TlIn5S6 [P21/m] by r²SCAN+rVV10 => single-crystal elastic constant C44 23.6 GPa, single-crystal elastic constant C55 12.8 GPa, single-crystal elastic constant C66 24.1 GPa, single-crystal elastic constant C15 -6.3 GPa, single-crystal elastic constant C25 -1.3 GPa, single-crystal elastic constant C35 0.4 GPa